DFT results

orthorhombic ordered Sn<sub>0.25</sub>Ge<sub>0.75</sub>Se<sub>0.75</sub>Te<sub>0.25</sub> (Amm2), +1% biaxial strain in the (100) plane
functional: HSE06
calculated E<sub>g</sub> (direct): 0.663 eV
median optical transition energy: 2.262 eV
ΔE vs. the undeformed cell: 1.275 meV per atom
average in-plane stress (tensile positive): 0.897 GPa

CaBi2TiO6 (R3), at 8 GPa
functional: TPSSh
calculated E<sub>g</sub> (direct): 3.839 eV

monoclinic HLuO<sub>2</sub> (P2<sub>1</sub>/m)
functional: HSEsol
calculated E<sub>g</sub> (direct): 5.487 eV

monoclinic ordered KAuSe<sub>0.5</sub>S<sub>2.5</sub> (C2)
functional: LDA
calculated E<sub>g</sub> (direct): 1.728 eV

tetragonal magnesium beryllium zinc sulfide (MgBeZn<sub>2</sub>S<sub>4</sub>) (I-42m)
functional: r²SCAN
calculated E<sub>g</sub> (direct): 3.592 eV

hexagonal AlHPRb (P6<sub>3</sub>mc)
functional: revTPSS
calculated E<sub>g</sub> (direct): 2.774 eV

LaAgSeSO8 (P3m1), +2.4% biaxial strain in the (0001) plane
functional: HSEsol
calculated E<sub>g</sub> (direct): 4.835 eV

orthorhombic Br<sub>2</sub>Li<sub>5</sub>N (Immm), +3% biaxial strain in the (001) plane
functional: LDA
calculated E<sub>g</sub> (direct): 2.162 eV

triclinic C<sub>14</sub>H<sub>12</sub>Cl<sub>6</sub>Si<sub>2</sub> (P-1), at 0.5 GPa
functional: DD-PBE0
calculated E<sub>g</sub> (direct): 6.682 eV

trigonal ordered Ga<sub>2.5</sub>Al<sub>0.5</sub>BN<sub>4</sub> (P3m1)
functional: HSE06
calculated E<sub>g</sub> (direct): 3.980 eV
m<sub>h</sub>* (harmonic average over directions): 0.656 m₀

monoclinic BiO<sub>8</sub>SbSrZr (Cm)
functional: r²SCAN
calculated E<sub>g</sub> (direct): 0.844 eV

InGaB2As4 (P1), +0.75% biaxial strain in the (001) plane
functional: GW (G0W0@HSE06)
calculated E<sub>g</sub> (direct): 0.761 eV

C10H24P2O4 (C2/m), at 2 GPa
functional: HSE06+D3(BJ)
calculated E<sub>g</sub> (direct): 5.040 eV

triclinic C<sub>7</sub>H<sub>5</sub>NS<sub>5</sub> (P-1), -0.5% uniaxial strain along [100]
functional: r2SCAN+D3(BJ)
calculated E<sub>g</sub> (direct): 1.333 eV

triclinic C<sub>10</sub>H<sub>16</sub>N<sub>2</sub>O<sub>2</sub> (P-1), at 1 GPa
functional: TASK
calculated E<sub>g</sub> (direct): 3.748 eV

PbGeIn2F10 (C2)
functional: MGGAC
calculated E<sub>g</sub> (direct): 4.068 eV